Calculated properties

Task: estimate the PBEsol result for Li2BaAu3 (space group Cmcm).
Answer: ρ 9.57 g/cc, energy relative to competing phases 22 meV per atom and total DOS at the Fermi energy 0.33 per eV per atom

Task: estimate the r2SCAN result for monoclinic NaLa₂TaO₆ (space group No. 14).
Answer: ρ 6.93 g/cc, energy relative to competing phases -5 meV per atom and cohesive energy of the solid 6.73 eV/atom

Task: estimate the r2SCAN result for orthorhombic Y₂FeC₄ (space group No. 72).
Answer: B0 150 GPa

Task: estimate the r2SCAN+rVV10 result for rhombohedral Th₂CN (space group No. 166).
Answer: B0 174 GPa

Task: estimate the r2SCAN+rVV10 result for triclinic KOs₂O₆ (space group No. 2).
Answer: net spin moment 0.0 Bohr magnetons per atom

Task: estimate the r2SCAN result for Ag2CuAsO4 (space group P1).
Answer: ρ 6.44 g/cc, energy relative to competing phases 70 meV per atom and cohesive energy of the solid 3.72 eV/atom

Task: estimate the PBEsol result for orthorhombic Nb₄GaC₂ (space group No. 63).
Answer: calculated VBM–CBM gap 0.0 eV

Q: What does the study of a defect (r2SCAN, against HSE06's band edges, with one trapped carrier's self-interaction removed) give for the Naᵢ defect in trigonal BaSi₄O₉ (space group No. 150)?
A: The mid-gap defect formation energy in the most favourable chemical-potential limit is 0.25 eV and the midgap interstitial formation energy E_form relative to the elemental phase is -0.70 eV.

Q: What does r2SCAN give for hexagonal V₂IrC(10-10) (space group No. 194)?
A: The work function φ is 4.8 eV.

Q: What does r2SCAN give for the V_O⁰ defect in cubic perovskite BaNbO₃ (in the oxygen-rich limit)?
A: The formation energy E_f is 6.8 eV.

Task: estimate the r2SCAN+rVV10 result for orthorhombic Tl₂Cu₂SnTe₄ (space group No. 72).
Answer: net spin moment 0.0 Bohr magnetons per atom

Q: What does r2SCAN give for hexagonal Hf₃InB₂ (space group No. 194)?
A: The enthalpy of formation is -0.5 eV/atom.

Q: What does r2SCAN+rVV10 give for monoclinic BaAu₂Bi₂ (space group No. 11)?
A: The ρ is 11.13 g/cc, the energy relative to competing phases is -17 meV per atom, the cohesive energy of the solid is 3.56 eV/atom and the total DOS at the Fermi energy is 0.32 per eV per atom.

Q: What does r2SCAN+U give for tetragonal Sr₁₆CuCr₇Sb₈O₄₈ (space group No. 87)?
A: The average volume per atom is 12 Å^3/atom.

Q: What does r2SCAN+rVV10 give for monoclinic Cu₂HgSnSe₃S (space group No. 8) (remark: 36% if the elements aren't told apart)?
A: The fractional area of the dominant set of symmetry-equivalent faces on the Wulff polyhedron is 21 %.

Task: estimate the r2SCAN+U result for Li2BaMnV2O8 (space group P-3) (remark: the magnetic order is undecided).
Answer: site magnetic moment (max.) 4.22 μ_B, magnetization 0.00 T and energy of the lowest non-ferromagnetic order relative to the ferromagnetic state 0.0 meV per magnetic atom